Computed values

| Compound | Case | Functional | Remark | Initial-state Bader charge of Hf (no core hole) [e] | Bader charge of Hf with the core hole (hole charge included) [e] |
|---|---|---|---|---|---|
| pristine (001) facet of m-HfO2 | surface Hf atom (bonded to 6 O, and to Cl of the adsorbate; 1.1 Å below the adsorbate-free surface's top heavy atom; one of 2 alike) beside intact adsorbed AlCl3, adsorbed at an areal density of 0.95/nm² | r²SCAN on r²SCAN+rVV10 geometries | the surface is metastable, as it has a lower form; at best metastable, as a reacted form is lower | 2.61 | 2.74 |